Simulation summary

reaction Si2H6* → 2 SiH3* on Rh(211) precovered with 1.7 hfac per nm², 1.78 nm² cell, hfac: hexafluoroacetylacetonate by harmonic transition-state theory on r2SCAN+rVV10//rev-vdW-DF2 (remark: the same calculation in rev-vdW-DF2 missed its lab check on clean surfaces' barriers; the layer has a lower arrangement that the search missed; the layer rearranges into a higher form than its reference, and a lower one may exist; the search may have missed a lower arrangement of the layer; the path may rise further; only an estimate, as no saddle converged; the slab's lower magnetic state isn't used) => log10(reaction probability per collision from the gas) at 300 °C, site blocking by the layer ignored -0.8
reaction Ir(hfac)(CO)2* → Ir(hfac)(CO)* + CO* on Ir(111) precovered with 5.6 NH per nm², 1.61 nm² cell, hfac: hexafluoroacetylacetonate by harmonic transition-state theory on optB88-vdW//rev-vdW-DF2 (remark: the same calculation in rev-vdW-DF2 missed its lab check on clean surfaces' barriers; the layer has a lower arrangement that the search missed; the barrier may be too high, as the path starts above the reactants' lowest state; counts from the reactant's rearranged layer; the top may be too high, as its layer is in a higher form than the reactant's; the search may have missed a lower arrangement of the layer; may be too fast, as any rise to the separated fragments isn't counted) => log10(reaction probability per collision from the gas) at 300 °C, site blocking by the layer ignored 0.0
H abstraction from HCOOH* to give COOH* and H* on Ru(10-15) bearing 1.8 PhEt per nm², 1.69 nm² cell, PhEt: ethylbenzene by harmonic transition-state theory on rev-vdW-DF2 (remark: this method missed its lab check on clean surfaces' barriers; any barrier to entering the layer is left out; the saddle is mainly another motion than the bond's breaking) => log10(reaction probability per collision from the gas) at 300 °C, site blocking by the layer ignored 0.0
the reaction Mo(CH2CHCH2)4* → Mo(CH2CHCH2)3* + CH2CHCH2* on Mo(110) precovered with 11.4 H per nm², 1.75 nm² cell by harmonic transition-state theory on RPBE//rev-vdW-DF2 (remark: any barrier to entering the layer is left out; may be too fast, as any rise to the separated fragments isn't counted) => log10(reaction probability per collision from the gas) at 300 °C, site blocking by the layer ignored -16.1